Calculated properties

DFT (r2SCAN) gives Cu4HfSi2 (201) (space group P4_2/mnm) a surface energy of 1.83 J/m2.
DFT (r2SCAN) predicts that NiFe3 (111) (space group Pm-3n) has a surface energy of 2.35 J/m2.
DFT (r2SCAN) gives the (110) surface of HfZrIr2Sb2 (space group P-4m2) a surface energy of 2.00 J/m2.
DFT (r2SCAN) gives Mo4Nb3 (11-23) (space group R-3m) a surface energy of 3.15 J/m2.
DFT (r2SCAN) predicts that the (100) surface of Zr2CN (space group I41/amd) has a surface energy of 1.63 J/m2.
DFT (r2SCAN) predicts that Bi2InLa (11-2) (space group P2_1/m) has a surface energy of 0.51 J/m2.
DFT (r2SCAN) gives the (001) surface of Cd2Ge2AsP3 (space group C2) a surface energy of 0.75 J/m2.
DFT (r2SCAN) predicts that Ti2SiC MAX phase (11-20) has a surface energy of 2.50 J/m2.
DFT (r2SCAN) predicts that CsGe2Br5 (11-1) (space group P1) has a surface energy of 0.09 J/m2.
DFT (r2SCAN) gives the (110) surface of WP (space group I41md) a surface energy of 1.98 J/m2.
DFT (r2SCAN) predicts that the (010) surface of AgZn4Pd2AuO8 (space group Pmmm) (remark: may be polar) has a surface energy of 1.18 J/m2.
r2SCAN+rVV10 predicts that Sn2Au (01-12) (space group P-3m1) has a surface energy of 0.79 J/m2.
r2SCAN+rVV10 gives NbTlSe3 (010) (space group P2_1/c) (another cut) a surface energy of 0.37 J/m2.
DFT (r2SCAN) predicts that MoNb4Ti2Hf (11-20) (space group R3m) has a surface energy of 2.11 J/m2.
DFT (r2SCAN) predicts that the (321) surface of La3Se4 (space group I-43d) has a surface energy of 0.65 J/m2.
DFT (r2SCAN) predicts that NbTa2B2 (001) (space group Cmmm) has a surface energy of 3.74 J/m2.